a-InGaZnO4 (cooling rate 270 K/ps), Ga atom (bonded to 4 O; 3.08 Å from the defect) at interstitial H (charge -1; as H on metal; nearest metals Ga at 1.7 Å, Zn at 1.8 Å, Zn at 2.6 Å, In at 3.0 Å and Ga at 3.1 Å) | r2SCAN meta-GGA (remark: such values missed their lab check; a learned potential made the glass; usually not the lowest form at this charge) | C_Q(⁷¹Ga) 14.7 MHz | electric-field-gradient (EFG) asymmetry η 0.77